Calculated properties

According to r2SCAN meta-GGA, the tetragonal ScTi₄Ir₅(110) surface (space group P4/mmm, #123) (4.2 Å thick layer) has a density of states N(E) averaged over approximately EF ± 0.2 eV of 0.793 states/eV per atom.
According to MS-PBEl, the orthorhombic HfPdSb(010) surface (space group Pnma, #62) (8.7 Å thick layer) has a density of states N(E) averaged over approximately EF ± 0.2 eV of 0.611 states/eV per atom.